Computed values

Formula, System, Theory, Remark, Result
amorphous Ga2O3, "O atom (neighbours Ga at 1.82 Å (which has 4 O), Ga at 1.83 Å (4 O), Ga at 2.18 Å (5 O); 2.43 Å from the defect) at an O vacancy (charge +2; the missing O was bonded to 3 Ga; nearest metals Ga at 1.9 Å, Ga at 2.1 Å, Ga at 2.4 Å, Ga at 3.5 Å and Ga at 3.5 Å), 1 eV broadening, energies calibrated against the measured ZnO peak", r2SCAN with a full core hole, such values missed their lab check; a learned potential made the glass, onset of the O K-edge absorption (where the cross-section reaches 0.25 Mb) 531.99 eV; centroid of the O K-edge absorption (over 528 to 548 eV) 538.81 eV; peak energy of the O K-edge absorption (1st of 3 peaks) 534.4 eV; peak energy of the O K-edge absorption (2nd of 3 peaks) 537.7 eV; peak energy of the O K-edge absorption (3rd of 3 peaks) 540.4 eV
amorphous In-Zn mixed oxide with a molar In-to-Zn ratio of 1:3, "O atom (neighbours Zn at 1.95 Å (which has 4 O), Zn at 2.14 Å (5 O), In at 2.24 Å (5 O), In at 2.27 Å (6 O)), pristine, quenched model 6, 1 eV broadening, energies calibrated against the measured ZnO peak", r2SCAN with half a core hole, such values missed their lab check; a learned potential made the glass, onset of the O K-edge absorption (where the cross-section reaches 0.25 Mb) 531.33 eV; centroid of the O K-edge absorption (over 528 to 548 eV) 538.03 eV; peak energy of the O K-edge absorption (1st of 3 peaks) 534.7 eV; peak energy of the O K-edge absorption (2nd of 3 peaks) 536.8 eV; peak energy of the O K-edge absorption (3rd of 3 peaks) 541.0 eV
amorphous In-Ga mixed oxide with a molar In-to-Ga ratio of 2:1, "O atom (neighbours In at 2.05 Å (which has 5 O), In at 2.13 Å (6 O), In at 2.17 Å (6 O)), pristine, quenched model 6, 1 eV broadening, energies calibrated against the measured ZnO peak", r2SCAN with half a core hole, such values missed their lab check; a learned potential made the glass, onset of the O K-edge absorption (where the cross-section reaches 0.25 Mb) 531.24 eV; centroid of the O K-edge absorption (over 528 to 548 eV) 538.19 eV; peak energy of the O K-edge absorption (1st of 2 peaks) 533.6 eV; peak energy of the O K-edge absorption (2nd of 2 peaks) 538.9 eV
amorphous oxide with a metal composition of In:Ga:Zn = 1:4:1, "O atom (neighbours Ga at 1.83 Å (which has 4 O), Ga at 1.90 Å (4 O), Zn at 2.00 Å (4 O); 2.4 Å from the defect) at an O vacancy (charge +2; the missing O was bonded to 2 Ga and 1 Zn; nearest metals Ga at 2.3 Å, Zn at 2.4 Å, Ga at 2.6 Å, Ga at 3.5 Å and Ga at 3.6 Å), 1 eV broadening, energies calibrated against the measured ZnO peak", r2SCAN with a full core hole, such values missed their lab check; a learned potential made the glass, onset of the O K-edge absorption (where the cross-section reaches 0.25 Mb) 532.43 eV; centroid of the O K-edge absorption (over 528 to 548 eV) 538.70 eV; peak energy of the O K-edge absorption (1st of 4 peaks) 534.1 eV; peak energy of the O K-edge absorption (2nd of 4 peaks) 538.5 eV; peak energy of the O K-edge absorption (3rd of 4 peaks) 542.2 eV; peak energy of the O K-edge absorption (4th of 4 peaks) 546.5 eV
amorphous Ga-Zn mixed oxide with a molar Ga-to-Zn ratio of 2:1, "O atom (neighbours Ga at 1.83 Å (which has 4 O), Zn at 1.93 Å (4 O), Ga at 2.10 Å (5 O)), pristine, quenched model 6, 1 eV broadening, energies calibrated against the measured ZnO peak", r2SCAN with half a core hole, such values missed their lab check; a learned potential made the glass, onset of the O K-edge absorption (where the cross-section reaches 0.25 Mb) 531.67 eV; centroid of the O K-edge absorption (over 528 to 548 eV) 539.06 eV; peak energy of the O K-edge absorption (1st of 3 peaks) 533.9 eV; peak energy of the O K-edge absorption (2nd of 3 peaks) 538.9 eV; peak energy of the O K-edge absorption (3rd of 3 peaks) 544.0 eV
amorphous Ga-Zn oxide (Ga:Zn = 5:1), "O atom (neighbours Ga at 1.88 Å (which has 4 O), Ga at 1.89 Å (4 O), Ga at 1.91 Å (4 O)), defect-free, quenched sample 5, 1 eV broadening, energy scale calibrated to ZnO's measured peak", LAK with a full core hole on r2SCAN geometries, such values missed their lab check; a learned potential made the glass, onset of the O K-edge absorption (where the cross-section reaches 0.25 Mb) 533.22 eV; centroid of the O K-edge absorption (over 528 to 548 eV) 538.50 eV; peak energy of the O K-edge absorption (1st of 3 peaks) 535.2 eV; peak energy of the O K-edge absorption (2nd of 3 peaks) 538.3 eV; peak energy of the O K-edge absorption (3rd of 3 peaks) 545.3 eV
amorphous In-Zn mixed oxide with a molar In-to-Zn ratio of 1:2, "O atom (neighbours In at 2.05 Å (which has 4 O), In at 2.20 Å (6 O), In at 2.45 Å (6 O), In at 2.49 Å (6 O); 2.19 Å from the defect) at an O vacancy (charge +2; the missing O was bonded to 2 In and 2 Zn; nearest metals In at 2.2 Å, Zn at 2.2 Å, In at 2.3 Å, Zn at 2.8 Å and Zn at 3.4 Å), 1 eV broadening, energies calibrated against the measured ZnO peak", r2SCAN with a full core hole, such values missed their lab check; a learned potential made the glass, onset of the O K-edge absorption (where the cross-section reaches 0.25 Mb) 530.34 eV; centroid of the O K-edge absorption (over 528 to 548 eV) 537.92 eV; peak energy of the O K-edge absorption (1st of 2 peaks) 533.0 eV; peak energy of the O K-edge absorption (2nd of 2 peaks) 538.3 eV
amorphous oxide with a metal composition of In:Ga:Zn = 2:1:1, "O atom (neighbours Ga at 1.83 Å (which has 4 O), Zn at 2.04 Å (4 O), In at 2.13 Å (5 O), Zn at 2.32 Å (4 O); 2.01 Å from the defect) at an O vacancy (charge +2; the missing O was bonded to 1 In, 1 Ga and 2 Zn; nearest metals Zn at 1.9 Å, In at 2.4 Å, Zn at 2.8 Å, Ga at 2.8 Å and Ga at 3.6 Å), 1 eV broadening, energies calibrated against the measured ZnO peak", r2SCAN with half a core hole, such values missed their lab check; a learned potential made the glass; includes a lasting rearrangement of the glass, onset of the O K-edge absorption (where the cross-section reaches 0.25 Mb) 532.22 eV; centroid of the O K-edge absorption (over 528 to 548 eV) 538.70 eV; peak energy of the O K-edge absorption (1st of 3 peaks) 535.5 eV; peak energy of the O K-edge absorption (2nd of 3 peaks) 537.6 eV; peak energy of the O K-edge absorption (3rd of 3 peaks) 547.0 eV
amorphous In-Ga oxide (In:Ga = 3:1), "O atom (neighbours In at 2.12 Å (which has 6 O), In at 2.17 Å (6 O), In at 2.20 Å (5 O), In at 2.24 Å (7 O)), defect-free, quenched sample 6, 1 eV broadening, energy scale calibrated to ZnO's measured peak", r2SCAN with half a core hole, such values missed their lab check; a learned potential made the glass, onset of the O K-edge absorption (where the cross-section reaches 0.25 Mb) 531.68 eV; centroid of the O K-edge absorption (over 528 to 548 eV) 538.54 eV; peak energy of the O K-edge absorption (1st of 3 peaks) 533.7 eV; peak energy of the O K-edge absorption (2nd of 3 peaks) 538.1 eV; peak energy of the O K-edge absorption (3rd of 3 peaks) 539.9 eV
amorphous In-Ga mixed oxide with a molar In-to-Ga ratio of 1:2, "O atom (neighbours Ga at 1.86 Å (which has 4 O), Ga at 1.87 Å (4 O), In at 2.29 Å (5 O)), pristine, quenched model 5, 1 eV broadening, energies calibrated against the measured ZnO peak", r2SCAN with half a core hole, such values missed their lab check; a learned potential made the glass, onset of the O K-edge absorption (where the cross-section reaches 0.25 Mb) 532.03 eV; centroid of the O K-edge absorption (over 528 to 548 eV) 538.88 eV; peak energy of the O K-edge absorption (1st of 3 peaks) 533.7 eV; peak energy of the O K-edge absorption (2nd of 3 peaks) 537.0 eV; peak energy of the O K-edge absorption (3rd of 3 peaks) 540.0 eV
amorphous Ga-Zn mixed oxide with a molar Ga-to-Zn ratio of 1:1, "O atom (neighbours Ga at 1.79 Å (which has 4 O), Zn at 1.94 Å (5 O), Zn at 1.95 Å (4 O)), pristine, quenched model 2, 1 eV broadening, energies calibrated against the measured ZnO peak", r2SCAN with a full core hole, such values missed their lab check; a learned potential made the glass, onset of the O K-edge absorption (where the cross-section reaches 0.25 Mb) 532.08 eV; centroid of the O K-edge absorption (over 528 to 548 eV) 538.60 eV; peak energy of the O K-edge absorption (1st of 2 peaks) 535.6 eV; peak energy of the O K-edge absorption (2nd of 2 peaks) 543.6 eV
amorphous oxide with a metal composition of In:Ga:Zn = 2:3:1, "O atom (neighbours Ga at 1.86 Å (which has 4 O), In at 2.04 Å (5 O), In at 2.31 Å (5 O); 1.98 Å from the defect) at an O vacancy (charge +2; the missing O was bonded to 1 In and 2 Ga; nearest metals Ga at 2.2 Å, In at 2.2 Å, Ga at 2.8 Å, Zn at 3.0 Å and In at 3.1 Å), 1 eV broadening, energies calibrated against the measured ZnO peak", r2SCAN with a full core hole, such values missed their lab check; a learned potential made the glass, onset of the O K-edge absorption (where the cross-section reaches 0.25 Mb) 531.44 eV; centroid of the O K-edge absorption (over 528 to 548 eV) 538.51 eV; peak energy of the O K-edge absorption (1st of 5 peaks) 532.7 eV; peak energy of the O K-edge absorption (2nd of 5 peaks) 535.8 eV; peak energy of the O K-edge absorption (3rd of 5 peaks) 539.2 eV; peak energy of the O K-edge absorption (4th of 5 peaks) 541.5 eV
amorphous oxide with a metal composition of In:Ga:Zn = 1:3:2, "O atom (neighbours Ga at 1.85 Å (which has 4 O), Ga at 1.88 Å (4 O), Zn at 1.96 Å (4 O); 3.54 Å from the defect) at an O vacancy (charge 0; the missing O was bonded to 1 Ga and 3 Zn; nearest metals Zn at 1.2 Å, Ga at 1.4 Å, Zn at 3.0 Å, Zn at 3.2 Å and Ga at 3.2 Å), 1 eV broadening, energies calibrated against the measured ZnO peak", r2SCAN with a full core hole, such values missed their lab check; a learned potential made the glass; includes a lasting rearrangement of the glass, onset of the O K-edge absorption (where the cross-section reaches 0.25 Mb) 532.80 eV; centroid of the O K-edge absorption (over 528 to 548 eV) 538.62 eV; peak energy of the O K-edge absorption (1st of 2 peaks) 534.8 eV; peak energy of the O K-edge absorption (2nd of 2 peaks) 542.8 eV
amorphous InGaZnO4 quenched at 3 K/ps, "O atom (of a hydroxyl; neighbours Ga at 1.84 Å (which has 4 O), In at 2.12 Å (5 O); H at 1.004 Å; 1.0 Å from the defect) at interstitial H (charge +1; as a hydroxyl; nearest metals Ga at 2.4 Å, In at 2.6 Å, Zn at 2.7 Å, Zn at 2.7 Å and Ga at 2.9 Å), 1 eV broadening, energies calibrated against the measured ZnO peak", r2SCAN with a full core hole, such values missed their lab check; a learned potential made the glass, onset of the O K-edge absorption (where the cross-section reaches 0.25 Mb) 533.50 eV; centroid of the O K-edge absorption (over 528 to 548 eV) 539.56 eV; peak energy of the O K-edge absorption (1st of 4 peaks) 534.6 eV; peak energy of the O K-edge absorption (2nd of 4 peaks) 537.2 eV; peak energy of the O K-edge absorption (3rd of 4 peaks) 539.8 eV; peak energy of the O K-edge absorption (4th of 4 peaks) 543.7 eV
amorphous In-Ga mixed oxide with a molar In-to-Ga ratio of 1:5, "O atom (of a hydroxyl; neighbours Ga at 2.00 Å (which has 5 O), In at 2.22 Å (6 O), In at 2.32 Å (5 O); H at 0.991 Å; 0.99 Å from the defect) at interstitial H (charge +1; as a hydroxyl; nearest metals Ga at 2.5 Å, Ga at 2.6 Å, In at 2.8 Å, Ga at 2.8 Å and In at 2.9 Å), 1 eV broadening, energies calibrated against the measured ZnO peak", r2SCAN with half a core hole, such values missed their lab check; a learned potential made the glass, onset of the O K-edge absorption (where the cross-section reaches 0.25 Mb) 533.84 eV; centroid of the O K-edge absorption (over 528 to 548 eV) 540.33 eV; peak energy of the O K-edge absorption (1st of 2 peaks) 535.3 eV; peak energy of the O K-edge absorption (2nd of 2 peaks) 540.2 eV
amorphous In-Zn oxide (In:Zn = 2:1), "O atom (of a hydroxyl; neighbours Zn at 1.99 Å (which has 4 O), In at 2.30 Å (6 O), In at 2.46 Å (6 O); H at 0.983 Å; 0.98 Å from the defect) at interstitial H (charge +1; as a hydroxyl; nearest metals Zn at 2.4 Å, Zn at 2.6 Å, In at 2.7 Å, In at 2.9 Å and In at 2.9 Å), 1 eV broadening, energy scale calibrated to ZnO's measured peak", LAK with a full core hole on r2SCAN geometries, such values missed their lab check; a learned potential made the glass, onset of the O K-edge absorption (where the cross-section reaches 0.25 Mb) 533.26 eV; centroid of the O K-edge absorption (over 528 to 548 eV) 539.26 eV; peak energy of the O K-edge absorption (1st of 4 peaks) 535.1 eV; peak energy of the O K-edge absorption (2nd of 4 peaks) 536.9 eV; peak energy of the O K-edge absorption (3rd of 4 peaks) 538.9 eV; peak energy of the O K-edge absorption (4th of 4 peaks) 543.6 eV
amorphous oxide with a metal composition of In:Ga:Zn = 5:1:3, "O atom (neighbours Ga at 1.81 Å (which has 4 O), In at 2.10 Å (5 O), In at 2.16 Å (6 O)), pristine, quenched model 5, 1 eV broadening, energies calibrated against the measured ZnO peak", r2SCAN with half a core hole, such values missed their lab check; a learned potential made the glass, onset of the O K-edge absorption (where the cross-section reaches 0.25 Mb) 531.90 eV; centroid of the O K-edge absorption (over 528 to 548 eV) 538.94 eV; peak energy of the O K-edge absorption (1st of 3 peaks) 533.9 eV; peak energy of the O K-edge absorption (2nd of 3 peaks) 537.8 eV; peak energy of the O K-edge absorption (3rd of 3 peaks) 545.2 eV
amorphous oxide with a metal composition of In:Ga:Zn = 10:1:1, "O atom (neighbours In at 2.02 Å (which has 5 O), In at 2.08 Å (5 O), In at 2.12 Å (6 O)), pristine, quenched model 7, 1 eV broadening, energies calibrated against the measured ZnO peak", r2SCAN with a full core hole, such values missed their lab check; a learned potential made the glass, onset of the O K-edge absorption (where the cross-section reaches 0.25 Mb) 531.29 eV; centroid of the O K-edge absorption (over 528 to 548 eV) 538.22 eV; peak energy of the O K-edge absorption (1st of 3 peaks) 533.7 eV; peak energy of the O K-edge absorption (2nd of 3 peaks) 536.4 eV; peak energy of the O K-edge absorption (3rd of 3 peaks) 538.8 eV
amorphous oxide with a metal composition of In:Ga:Zn = 3:1:2, "O atom (neighbours Ga at 1.84 Å (which has 4 O), Zn at 1.95 Å (4 O), Ga at 1.96 Å (5 O); 2.96 Å from the defect) at an O vacancy (charge 0; the missing O was bonded to 1 In, 1 Ga and 2 Zn; nearest metals In at 1.4 Å, Zn at 1.8 Å, Zn at 2.6 Å, Ga at 3.0 Å and Ga at 3.6 Å), 1 eV broadening, energies calibrated against the measured ZnO peak", LAK with a full core hole on r2SCAN geometries, such values missed their lab check; a learned potential made the glass, onset of the O K-edge absorption (where the cross-section reaches 0.25 Mb) 532.20 eV; centroid of the O K-edge absorption (over 528 to 548 eV) 538.58 eV; peak energy of the O K-edge absorption (1st of 2 peaks) 534.7 eV; peak energy of the O K-edge absorption (2nd of 2 peaks) 537.7 eV
amorphous oxide with a metal composition of In:Ga:Zn = 1:3:6, "O atom (neighbours Ga at 1.87 Å (which has 4 O), Zn at 2.01 Å (4 O), Zn at 2.06 Å (4 O), In at 2.15 Å (5 O)), pristine, quenched model 8, 1 eV broadening, energies calibrated against the measured ZnO peak", r2SCAN with a full core hole, such values missed their lab check; a learned potential made the glass, onset of the O K-edge absorption (where the cross-section reaches 0.25 Mb) 532.68 eV; centroid of the O K-edge absorption (over 528 to 548 eV) 538.78 eV; peak energy of the O K-edge absorption (1st of 4 peaks) 534.6 eV; peak energy of the O K-edge absorption (2nd of 4 peaks) 539.3 eV; peak energy of the O K-edge absorption (3rd of 4 peaks) 541.9 eV; peak energy of the O K-edge absorption (4th of 4 peaks) 545.4 eV
amorphous In-Zn mixed oxide with a molar In-to-Zn ratio of 5:1, O atom (of those within 4 Å) whose 1s level changes most at an O vacancy (charge 0), r2SCAN with half a core hole, such values missed their lab check; a learned potential made the glass; most sites may ionize in a larger cell; some sites aren't minima in HSE06; some sites include a lasting rearrangement of the glass, "onset of the O K-edge absorption (where the cross-section reaches 0.25 Mb, with 1 eV broadening, calibrated to ZnO's measured peak, mean over 21 sites) 531.11 eV; onset of the O K-edge absorption (where the cross-section reaches 0.25 Mb, with 1 eV broadening, calibrated to ZnO's measured peak, lowest of 21 sites) 530.14 eV; onset of the O K-edge absorption (where the cross-section reaches 0.25 Mb, with 1 eV broadening, calibrated to ZnO's measured peak, highest of 21 sites) 531.61 eV; scatter (1σ) of the onset of the O K-edge absorption (over 21 sites) 0.33 eV; onset of the O K-edge absorption (where the cross-section reaches 0.25 Mb, with 1 eV broadening, calibrated to ZnO's measured peak, mean over the 3 sites where it's bonded to 2 In and 2 Zn) 531.33 eV; onset of the O K-edge absorption (where the cross-section reaches 0.25 Mb, with 1 eV broadening, calibrated to ZnO's measured peak, mean over the 4 sites where it's bonded to 3 In) 530.87 eV"
amorphous Ga-Zn mixed oxide with a molar Ga-to-Zn ratio of 1:2, "O atom (neighbours Ga at 1.83 Å (which has 4 O), Ga at 1.99 Å (5 O), Zn at 2.05 Å (4 O), Zn at 2.43 Å (5 O)), pristine, quenched model 6, 1 eV broadening, energies calibrated against the measured ZnO peak", r2SCAN with a full core hole, such values missed their lab check; a learned potential made the glass, onset of the O K-edge absorption (where the cross-section reaches 0.25 Mb) 532.08 eV; centroid of the O K-edge absorption (over 528 to 548 eV) 538.65 eV; peak energy of the O K-edge absorption (1st of 2 peaks) 535.4 eV; peak energy of the O K-edge absorption (2nd of 2 peaks) 542.2 eV
amorphous oxide with a metal composition of In:Ga:Zn = 2:1:2, "O atom (of a hydroxyl; neighbours Zn at 2.03 Å (which has 5 O), Zn at 2.20 Å (4 O), In at 2.28 Å (5 O); H at 0.968 Å; 0.97 Å from the defect) at interstitial H (charge +1; as a hydroxyl; nearest metals Zn at 2.5 Å, Zn at 2.6 Å, In at 2.8 Å, In at 2.8 Å and In at 3.2 Å), 1 eV broadening, energies calibrated against the measured ZnO peak", LAK with a full core hole on r2SCAN geometries, such values missed their lab check; a learned potential made the glass; includes a lasting rearrangement of the glass, onset of the O K-edge absorption (where the cross-section reaches 0.25 Mb) 533.12 eV; centroid of the O K-edge absorption (over 528 to 548 eV) 539.24 eV; peak energy of the O K-edge absorption (1st of 3 peaks) 535.6 eV; peak energy of the O K-edge absorption (2nd of 3 peaks) 538.4 eV; peak energy of the O K-edge absorption (3rd of 3 peaks) 545.1 eV
amorphous oxide with a metal composition of In:Ga:Zn = 4:1:1, "O atom (neighbours In at 2.17 Å (which has 6 O), In at 2.19 Å (6 O), In at 2.35 Å (6 O), In at 2.40 Å (5 O); 3.86 Å from the defect) at an O vacancy (charge 0; the missing O was bonded to 4 In; nearest metals In at 1.8 Å, In at 2.0 Å, In at 2.4 Å, In at 2.7 Å and In at 3.6 Å), 1 eV broadening, energies calibrated against the measured ZnO peak", LAK with a full core hole on r2SCAN geometries, such values missed their lab check; a learned potential made the glass; it may ionize in a larger cell, onset of the O K-edge absorption (where the cross-section reaches 0.25 Mb) 531.22 eV; centroid of the O K-edge absorption (over 528 to 548 eV) 537.49 eV; peak energy of the O K-edge absorption (1st of 2 peaks) 533.2 eV; peak energy of the O K-edge absorption (2nd of 2 peaks) 536.9 eV